Calculated properties

With RPBE on rescaled r2SCAN geometries, we obtain for a Cl_{i} center in WSi2 (I4/mmm, No. 139) (in equilibrium with Cl2 at 1 bar, compound phases excluded) (remark: not checked against measurements) a log₁₀ c_eq (dissolved Cl atoms per host atom, T = 100 °C) of -121.0, a log₁₀ c_eq (dissolved Cl atoms per host atom, T = 400 °C) of -69.3 and a log₁₀ c_eq (dissolved Cl atoms per host atom, T = 800 °C) of -45.2. Calculations on a Ga atom (bonded to 4 O at 1.82 to 1.89 Å; 3.7 Å from the defect's centre; 1.5 Å into the amorphous InGaZnO4 from the interface) at C on O's site with added F (charge +5; 4.4 Å into the amorphous InGaZnO4 from the interface) in a stack of model 2 of the amorphous SiO2/amorphous InGaZnO4 heterostructure with HSE06 hybrid DFT (remark: one small model of the interface; includes a wider rearrangement of the stack; an unsure alignment; atoms move off their sites) yield a ground-state Ga partial charge from intrinsic atomic orbitals of 1.12 e. With r2SCAN meta-GGA, we obtain for a Co_{i} center in InAl3As4 (P-43m, No. 215) (ordered phase of the alloy) (remark: a lower state may be missing) an unpaired-electron count n_unp at a net charge of +2 of 3, an unpaired-electron count n_unp at a net charge of +1 of 2, an unpaired-electron count n_unp at a net charge of 0 of 1, an unpaired-electron count n_unp at a net charge of -1 of 0.0, an on-site magnetic moment of Co in the +2 charge state, integrated over the PAW sphere of 2.21 Bohr magnetons and an on-site magnetic moment of Co in the +1 charge state, integrated over the PAW sphere of 1.82 Bohr magnetons. With r2SCAN meta-GGA, we obtain for Zr on Ga's site next to interstitial O in β-Ga2O3 (C2/m) (charge +1, on the Ga site with 6 O at 1.94 to 2.07 Å and the O site with 3 Ga at 1.84 to 1.94 Å, atom: O with 1 O at 1.53 Å, 1 Ga at 2.05 Å and 1 Zr at 2.12 Å, part of the defect) a ground-state q_Bader(O) of -0.66 e. Calculations on an In atom (with a share of the trapped electrons; neighbours O at 2.14, 2.22, 2.23 and 2.26 Å; nearest metal Zn at 2.63 Å; 4.28 Å from the defect) at interstitial H (charge -1; as a hydroxyl; nearest metals Zn at 2.3 Å, Zn at 2.7 Å, Zn at 2.7 Å, Ga at 2.8 Å and In at 2.8 Å) in amorphous oxide with a metal composition of In:Ga:Zn = 1:1:4 with HSE06 on r2SCAN geometries (remark: such values missed their lab check, which had only other elements; a learned potential made the glass; metals trap two of the electrons, and in HSE06 such forms are almost never as stable as charge +1; includes a lasting rearrangement of the glass) yield a ¹¹⁵In nuclear quadrupole coupling constant (C_Q) of -280 MHz and an EFG tensor asymmetry of 0.44. Calculations on the aqueous complexation reaction [Ti(H2O)6]³⁺ + C2H4NO2⁻ = [Ti(C2H5NO2)(OH)(H2O)4]²⁺ + H2O (ligand, in any protonation state: glycinate) with ωB97M-V/SMD//B3LYP-D4 with no outer waters (remark: this method missed its lab check; the method's mean absolute error on like measurements is 9.3 log units) yield a log10 of the association constant at 25 °C of 22.0 and a Δ_rG° at 25 °C of -125.5 kJ/mol. Calculations on an O atom (bonded to 3 Al at 1.74 to 1.95 Å; 2.7 Å from the defect's centre; 3.2 Å into the amorphous Al2O3 from the interface) at an O vacancy with added 2 H (charge 0; 0.8 Å into the amorphous Al2O3 from the interface) in a stack of amorphous Al2O3/amorphous SiO2 heterostructure with PBEsol ΔSCF on HSE06 geometries (remark: atoms' shifts narrowly missed their lab check; one small model of the interface) yield a XPS binding-energy shift of O 1s from the same atom's defect-free value of 0.20 eV, a ΔE_B^initial(O 1s) vs. the same atom without the defect of 0.36 eV and a core-hole screening contribution to the O 1s shift with respect to the same atom in the absence of the defect of -0.16 eV. With r2SCAN meta-GGA, we obtain for a Br_{i} center in cubic BN (at the lowest point of the migration energy curve) (remark: a rival form or path lies close; not checked against measurements) a minimum principal component of the elastic dipole tensor, charge state -1, Fermi level at the valence band maximum (positive for expansion) of 51.8 eV, a P_2 (principal elastic dipole components ordered P_1 ≤ P_2 ≤ P_3, positive = expansive), q = -1, E_F = E_VBM of 58.4 eV and a most positive principal value of the elastic dipole tensor for charge state -1, Fermi level pinned at the VBM (positive for an expansive defect) of 101.1 eV. With r2SCAN+rVV10, we obtain for the band of the Si-H stretch of SiH3 bonded to O (the 2nd highest in wavenumber of 3 such; one mode per cell) at the reacting site before the step O-H* + O-SiH3* → (O)2SiH2* + H2 (earlier: SiH3(NiPr2) binds at O-H and loses NiPr2 as HNiPr2) on amorphous InGaZnO4 with a surface OH density of 6.9 nm⁻² (supercell cross-section 1.2 nm²) (remark: such values missed their lab check in r2SCAN+rVV10; one small patch, and a learned potential made the glass) a harmonic wavenumber of 2166 cm-1, an anharmonic wavenumber estimated from a Morse potential of 2090 cm-1 and a harmonic wavenumber after deuteration (H → D) of 1555 cm-1. With rev-vdW-DF2, we obtain for an ordered monolayer of the amine C18H39N (R-NH2 → RNH2*, R = octadecyl) on bare Rh(111) (4.6 molecules per nm², 2 per cell) (remark: this kind of calculation missed its lab check) a monolayer thickness (top atom of the uncoated surface to top atom of the molecules, excluding H) of 20.5 Å. Calculations on a Ru_{Ga} center in GaN (charge +2, spin 1/2, about Cs symmetry, nucleus: Ga with 4 N at 1.92 to 2.03 Å, 3.2 Å from the atom with the most spin, mean of 2 alike) with DD-PBE0 on HSE06 geometries yield a nuclear quadrupole coupling constant (NQCC) of gallium-69 of 27.5 MHz and a site spin magnetisation (Voronoi-cell integration) of 0.003 electrons. With r2SCAN-D4//ωB97X-D3(BJ) (ωB97X-V for some structures), we obtain for the product complex of the gas-phase abstraction Ru(chd)(CO)3 + O → Ru(cyclo[CH2CHCHCHCHCH])(CO)3 + OH (triplet; chd: 1,3-cyclohexadiene) (remark: not checked against measurements) an enthalpy relative to the separated reactants at 298 K of -270.2 kJ/mol. Calculations on a Nb_{Ga} center in GaP (charge +1, spin 1/2, about D2d symmetry, nucleus: Nb with 4 P at 2.42 Å, part of the defect and with the most spin) with HSE06 hybrid DFT yield a site spin magnetisation (Voronoi-cell integration) of 0.828 electrons, a site-projected net spin of s character (PAW sphere) of 0.008 electrons, a PAW-sphere p spin population of the atom of 0.004 electrons and a d contribution to the site's PAW-sphere spin magnetisation of 0.689 electrons. Calculations on atomic Cl adsorbed on Si-terminated C54-TiSi2(111) precovered with 10.3 CH3 per nm² (cell cross-section 1.36 nm^2) with optB88-vdW//rev-vdW-DF2 (remark: the same calculation in rev-vdW-DF2 missed its lab check on clean surfaces; the surface itself rearranges; the layer rearranges into a higher form than its reference, and a lower one may exist; an adsorbed state may be short-lived; the layer has a lower arrangement that the search missed; may include a further rebuilding of the surface) yield an adsorption energy E_ads (negative = bound) of -3.08 eV. With r2SCAN+rVV10, we obtain for the band of the antisymmetric C-H stretch of CH3 bonded to N (mixed with the symmetric C-H stretch of CH3 bonded to C; antisymmetric C-H stretch of CH2 bonded to C and N; the lower in wavenumber of 2 such; one mode per cell) at the reacting site after the step (O)2Hf(NEtMe)2* + H2O → (O)2Hf(NEtMe)(OH)* + HNEtMe (earlier: Hf(NEtMe)4 binds at O-H and loses NEtMe as HNEtMe, then the grafted group loses NEtMe as HNEtMe to another O-H) on amorphous SiO2 with 4.1 OH per nm² (1.5 nm² cell) (remark: not checked against measurements; one small patch, and a learned potential made the glass; the product may have lower forms) an IR band intensity per simulation cell (electric field along the surface normal) of 0.2 km/mol. Calculations on the reaction Al(C2H5)Cl* → AlCl* + C2H5* on Al/Ru-terminated RuAl(110) with rev-vdW-DF2 (remark: an earlier saddle may be higher) yield an Al-C separation at the saddle point for the dissociating bond of 3.21 Å, an imaginary frequency of the transition state (magnitude, rigid slab) of 166 cm-1, a net QTAIM charge on the adsorbate in the transition state of 0.49 e and a ΔE_ZPE‡ for the forward reaction of -0.03 eV. With r2SCAN meta-GGA, we obtain for diffusion of the N self-interstitial along the (10-13) twin boundary in WC-type TaN (remark: not checked against measurements) a segregation energy of the defect from the TaN lattice interior (negative = trapped at the boundary) of -4.40 eV. With PBEsol on HSE06 geometries, we obtain for a Si dangling bond (backed by two Si and one O) with added OH (charge 0; 0.7 Å into the amorphous SiO2 from the Si/SiO2 interface at the channel's lower face; nearest its centre are O at 0.5 Å, H at 1.0 Å and Si at 1.3 Å) in a stack of La-doped HfO2/SiO2 gate stack on Si(001) (remark: atoms' shifts narrowly missed their lab check; one small model of the interface) a defect-induced initial-state O 1s core-level shift for one atom 3.8 Å from the defect center of 0.13 eV, a defect-induced initial-state O 1s core-level shift for one atom 3.9 Å from the defect center of -0.06 eV, a change in Si 2p binding energy on introducing the defect (initial-state model, 2-atom average at 4.0 Å from the defect centre) of 0.01 eV, a defect-induced initial-state Si 2p core-level shift for one atom 4.2 Å from the defect center of -0.03 eV, a defect-induced initial-state Si 2p core-level shift for one atom 4.4 Å from the defect center of 0.08 eV and a defect-induced initial-state Si 2p core-level shift for one atom 4.5 Å from the defect center of -0.02 eV. Calculations on an isolated 0.71 nm thick (001) slab of Os2Al3 (I4/mmm, No. 139) (atomic layers: 5, termination: Al on Os (both faces), unrelaxed first interlayer spacing: 1.26 Å, temperature: 300 K, current direction: [010]) with r2SCAN meta-GGA (remark: not checked against measurements) yield a ballistic-limit G/W of 4.60 G₀/nm, a specific ballistic conductance G_b/A of 0.503 ×10¹⁵ S/m², a ratio of ballistic conductance per cross-sectional area to that of the bulk of 0.942 and a CRTA conductivity divided by the bulk value at identical τ of 0.978. Calculations on CH2OH on Ru(0001) with 1.3 hfac nm⁻² preadsorbed (1.59 nm² cell, hfac: hexafluoroacetylacetonate) with r2SCAN+rVV10//rev-vdW-DF2 (remark: the same calculation in rev-vdW-DF2 missed its lab check on clean surfaces) yield a formation energy referenced to gas-phase CH4, H2O and H2 of 0.40 eV. With GGA-PBEsol, we obtain for the band of the O-H stretch of hydrogen-bonded OH bonded to three Ti (the lower in wavenumber of 2 such; one mode per cell) at the reacting site after the step O-H* + MoO2Cl2 → O-MoO2Cl* + HCl on TiN(111), with a full layer of O in the places of the next N, and H on one O in three (0.9 nm² cell) (remark: an idealized termination; the product may have lower forms) a mean bond length ⟨r⟩ of the stretching bonds of 1.001 Å. With LAK on r2SCAN geometries, we obtain for Si3Ge (P-4m2) with Mg on 6.25% of the Ge sites (7.5×10²⁰ cm⁻³) (ordered alloy, periodic array of neutral dopants, at the undoped r2SCAN lattice, no spin-orbit coupling) (remark: not checked against measurements; its carriers are neither clearly free nor bound; the valence band edge is ill-defined) a calculated mean energy of the minority-spin in-gap impurity band above the valence band maximum of 0.20 eV, a calculated minimum energy E_min of the impurity-derived minority-spin gap states (vs. VBM) of 0.00 eV, a calculated highest energy of the dopant-induced gap band in the minority spin channel with respect to the VBM of 0.45 eV, an in-gap impurity band (IB) occupancy for minority spin of 18 %, a dopant (Mg) contribution to the spin-minority defect band in the gap of 5 % and a weight of the minority-spin in-gap impurity band on the neighbors of Mg of 34 %. Calculations on a MgO/BeO superlattice (rock salt, (111) orientation) (stress-free P21/m phase, 4/2 cation-plane repeat, pseudocubic a ≤ b ≤ c, monodomain, clamped (constant strain) at 0 K) with r2SCAN+rVV10 with PBEsol's Born charges and ε∞ (remark: not checked against measurements; r2SCAN+rVV10 misses the rise in permittivity seen in real (Be,Mg)O films) yield a static relative permittivity ε_r (lowest principal value) of 7.44, an intermediate principal static relative permittivity of 8.57 and a largest eigenvalue of the static dielectric tensor of 11.1. Calculations on one H2O molecule in amorphous SnO2 (at one cell's lowest site, centred 1.91 Å from the nearest atom of the undisturbed glass, closest contact H to O 1.34 Å, at rest) with r2SCAN+rVV10 (remark: a learned potential made the glass; for the intact gas, which may also react with the glass) yield a 7th highest harmonic frequency of the guest (host atoms fixed) of 510 cm-1, a 8th highest harmonic frequency of the guest (host atoms fixed) of 360 cm-1 and a 9th highest harmonic frequency of the guest (host atoms fixed) of 260 cm-1. With RPBE on r2SCAN geometries, we obtain for Re migration by the vacancy mechanism in RuTi (Pm-3m) (on Ru's site, paired with a vacancy of Ru) (remark: not checked against measurements; activation energies built on it missed their lab check) a barrier to long-range 3D migration of 4.27 eV and a highest saddle-point energy for solute jumps, relative to the most stable solute–vacancy pair of 4.27 eV. With HSE06//r2SCAN+rVV10, we obtain for the removal of one surface atom as SiCl4(g) on clean (2×2) adatom-reconstructed Si(111) surface, with rest atoms, after uptake of 10.4 Cl atoms/nm² (1.53 nm^2 surface supercell) (remark: not checked against measurements; a rebuilt layer, which a real surface needn't reach; an upper bound) an energy required for removal at the least strongly held site found, any ligands being taken from the surface of 0.47 eV. With r2SCAN+rVV10, we obtain for the etch step H(g) → H (on the site's own C), with the surface's Si-C (the named bond) parted, which frees CH4 (the first reaction of H• near the C-Si back bond of (*Si)CH3; once the site has reacted with 2 H2) on (000-1) face of 4H-SiC with one hydrogen atom bonded to every surface carbon atom (supercell cross-section 0.98 nm²) (remark: on the hexagonally stacked one of this polytype's two terraces) a ZPE correction to the activation energy from the adsorbed state of 0.02 eV, a transition-state ZPVE relative to that of the separated reactants of 0.05 eV, a ZPE(adsorbed reactant state) − ZPE(separated reactants) of 0.03 eV and a ZPE correction to ΔE_rxn (product relative to separated reactants) of 0.18 eV. Calculations on substitutional Co on the Pd site in a freestanding pentagonal PdS2 monolayer with HSE06 hybrid DFT yield a ground-state charge for electron chemical potential at midgap of 0.00 e and a single stable charge state of 0.00 e. With PBEsol on r2SCAN geometries, we obtain for one impact of a neutral 25 eV He atom on bare W(100) (incident along the normal, on a line that passes 0.93 Å from W at the top and 1.44 Å from W 1.5 Å below the top, slab at 0 K, at the moment of the greatest force on the projectile) (remark: not checked against measurements; one trajectory, not a mean) a potential energy with respect to the substrate at rest and the projectile at infinite separation of 21.34 eV. With r2SCAN meta-GGA, we obtain for a Zn atom (bonded to 3 O; 3.69 Å from the defect) at interstitial H (charge -1; as a hydroxyl; nearest metals Ga at 2.4 Å, Ga at 2.6 Å, Ga at 2.8 Å, Ga at 2.9 Å and Ga at 3.1 Å) in amorphous Ga-Zn-O with Ga:Zn = 2:1 (remark: not checked against measurements; a learned potential made the glass; metals trap two of the electrons; without the cell's charged background, about 0.2 eV higher per unit of positive charge; with the core hole its sign may differ) a Zn 1s binding energy shift without final-state effects, relative to the Zn average in the defect-free film of 1.20 eV and a ΔE_B(Zn 1s, initial state) with respect to the same site in the defect-free cell of 0.00 eV. Calculations on the gas-phase ligand exchange SiH2I2 + In(CH3)3 → SiHI2CH3 + InH(CH3)2 with r2SCAN-D4//ωB97X-D3(BJ) (remark: not checked against measurements) yield a molar reaction enthalpy Δ_rH at T = 298 K of -38.1 kJ/mol. With RPBE//r2SCAN+rVV10, we obtain for a neutral Pb atom on Si's site in clean Si(001)-2×1, strained by −1.5% in its plane (2.29 nm² cell) (remark: r2SCAN+rVV10 missed its lab check) a ΔE(9→top), negative when favorable of -2.02 eV, a segregation energy to the 2nd atomic layer from the 9th (negative = energetically favored) of -0.69 eV, a segregation energy from layer 9 to layer 3 (between dimer rows), negative if favorable of -0.44 eV, a segregation energy from layer 9 to layer 3 (beneath a dimer row), negative if favorable of -0.31 eV, a ΔE_seg (L9 → L4, trough site between dimer rows), <0 favourable of -0.32 eV and a segregation energy from the ninth to the fourth atomic layer (under a dimer row), negative if favourable of 0.01 eV.